DFT results

compound  symmetry  system  method  remark  isotropic ¹⁴N hyperfine coupling a [MHz]  axial ¹⁴N hyperfine coupling b (A∥ = a + 2b) [MHz]
BN  F4̄3m  B vacancy paired with a Si substitutional on B, charge -1, spin 1/2, about Cs symmetry, nucleus: N with 3 B at 1.47 to 1.48 Å, 2.8 Å from the atom with the most spin, mean of 2 alike  r2SCAN on HSE06 geometries  in a test radical the isotropic part was over 25% off the all-electron value  6.72  2.94